Calculated properties

The (110) facet of Pt₃AuZn₂ (P4/mmm, tetragonal) (8.0 Å thick film) was studied in hybrid DFT (HSE06), where its vacuum work function equals 5.0 eV.
The (100) facet of Ti₅ZnGa₂ (I4/mmm, tetragonal) (7.9 Å thick film) was studied in DFT (PBEsol), where its vacuum work function equals 4.0 eV.
The (010) facet of Ti₂Ru (Cmcm, orthorhombic) (13.2 Å thick film) was studied in DFT (r2SCAN), where its vacuum work function equals 4.4 eV.
Within BEEF-vdW, the (100) facet of SrCu₃Ge₂ (C2/m, monoclinic) (21.3 Å thick film) is found to have a vacuum work function of 4.0 eV.